* tetragonal La4Zn2O(001) surface in I4/mmm, #139: r²SCAN+rVV10 surface formation energy 0.9 J/m²
* Ti10Sn3Sb3 in P-62m, (11-22) surface: r²SCAN+rVV10 surface formation energy 1.5 J/m²
* monoclinic LiLa3MnO7(10-2) surface in P2_1/m, #11: DFT-r2SCAN surface formation energy 1.1 J/m²
* Co3CuN in Pm-3m, (210) surface: DFT-r2SCAN surface formation energy 2.0 J/m²
* hexagonal Sc5MgGa3(10-11) surface in P6_3/mcm, #193: DFT-r2SCAN surface formation energy 1.3 J/m²
* hexagonal Sc2MgO(10-10) surface in P6_3/mmc, #194: DFT-r2SCAN surface formation energy 1.1 J/m²
* monoclinic Sm2MgPtO6(11-3) surface in P2_1/c, #14: DFT-r2SCAN surface formation energy 1.7 J/m²
* hexagonal BaGeSi3O9(10-10) surface in P-6c2, #188: DFT-r2SCAN (remark: may be polar) surface formation energy 1.5 J/m²
* cubic CuNi2O4(311) surface in Fd-3m, #227: DFT-r2SCAN surface formation energy 1.2 J/m²
* tetragonal BaTa4O6(001) surface in P4/mmm, #123: DFT-r2SCAN surface formation energy 1.2 J/m²
* monoclinic Ce5Nb2O12(10-1) surface in C2/m, #12: DFT-r2SCAN surface formation energy 1.2 J/m²
* hexagonal Zr2Fe3Al(10-12) surface in P6_3/mmc, #194: DFT-r2SCAN surface formation energy 2.3 J/m²
* orthorhombic Sn3SiO8(001) surface in Immm, #71: DFT-r2SCAN surface formation energy 1.2 J/m²
* tetragonal Zn2SiS4(101) surface in I-42m, #121: DFT-r2SCAN surface formation energy 0.4 J/m²
* In4SbTe3 in I4/mmm, (105) surface: r²SCAN+rVV10 surface formation energy 0.5 J/m²
* tetragonal In2GeTe(001) surface in I-42d, #122: r²SCAN+rVV10 surface formation energy 0.7 J/m²
* rhombohedral ThNbC2(10-14) surface in R-3m, #166: r²SCAN+rVV10 surface formation energy 1.4 J/m²
* hexagonal W5N6(10-10) surface in P6_3/mcm, #193: DFT-r2SCAN surface formation energy 3.0 J/m²
* Ba6CeO8 in Fm-3m, (311) surface: DFT-r2SCAN surface formation energy 0.7 J/m²
* monoclinic Sc3IrC4(010) surface in C2/m, #12: DFT-r2SCAN surface formation energy 2.0 J/m²
* monoclinic Bi3Te2Se2(001) surface in C2/m, #12: r²SCAN+rVV10 surface formation energy 0.3 J/m²
* triclinic Ag5Au4Zn2(10-3) surface in P-1, #2: DFT-r2SCAN surface formation energy 0.9 J/m²
* orthorhombic TaNbB(010) surface in Cmcm, #63: r²SCAN+rVV10 surface formation energy 3.5 J/m²
* tetragonal CuHg2BSe4(211) surface in I-42m, #121: r²SCAN+rVV10 surface formation energy 0.4 J/m²
* YBeBi in Cmcm, (010) surface: r²SCAN+rVV10 surface formation energy 0.2 J/m²
* Gd3AlO6 in Cmc21, (110) surface: DFT-r2SCAN surface formation energy 1.1 J/m²
* Hf2CuSi4 in Cmcm, (170) surface: r²SCAN+rVV10 surface formation energy 2.0 J/m²
* tetragonal HoSc4Mg5(110) surface in P4/mmm, #123: DFT-r2SCAN surface formation energy 1.0 J/m²
* Sc5Ga2O2 in Imma, (010) surface: DFT-r2SCAN surface formation energy 1.0 J/m²
* tetragonal Ti4MoTe4(130) surface in I4/m, #87: DFT-PBEsol surface formation energy 0.6 J/m²
* orthorhombic CuScSnS3(130) surface in Cmc2_1, #36: DFT-r2SCAN surface formation energy 0.4 J/m²
* SrZn2Sb2 in I4/mmm, (105) surface: DFT-r2SCAN (remark: perhaps lowered by a distortion) surface formation energy 0.3 J/m²